[r2SCAN+rVV10] C₁₈H₄₂B₂₀ (#2): electron DOS mass mde = 9.9 mₑ, CB effective density of states at 300 K = 7.8e+20 cm^-3, energy offset of the second conduction band from the first = 0.00 eV, effective mass of a hole (m*h) = 3.6 mₑ, density of states effective mass of holes = 8.1 mₑ, valence-band effective DOS at 300 K = 5.8e+20 cm^-3
[r²SCAN] CaAgGa (#12): plasma energy = 3.98 eV, RMS Fermi velocity = 5.91 ×10⁵ m/s, electrical resistivity times electron MFP = 21.2 ×10⁻¹⁶ Ω m², smallest intraband plasma frequency = 3.02 eV, plasma frequency along the direction where it is highest = 4.43 eV, electrical resistivity times electron mean free path (ρ·λ) for transport along the best axis = 17.6 ×10⁻¹⁶ Ω m²